compound & symmetry & theory & magnetization M [Bohr magnetons per atom] \\
\hline
A15 Nb3Al & Pm-3n & r2SCANh & 0.00 \\